| compound | space group | functional | result |
|---|---|---|---|
| Zr2TiO6 | P42/mnm | r2SCAN + SOC | spin splitting of the valence band 0.00 meV; valence-band spin-splitting strength α$_v$ 0.00 eV Å; SOC-induced conduction-band spin splitting 0.00 meV; spin-splitting strength α in the conduction band 0.00 eV Å |
| Li$_2$Mo$_4$O$_{13}$ | #2 | r²SCAN | hole eff. mass (7° from a) 2.4 m_e; effective mass of holes at 13° to the b-axis 3.1 m_e |
| K$_2$NaBiSb$_2$ | #72 | r2SCAN+rVV10 | enthalpy of formation -0.46 eV/atom |
| AgBiCr$_2$O$_8$ | #82 | r²SCAN | r²SCAN energy gap without spin-orbit interaction 1.56 eV |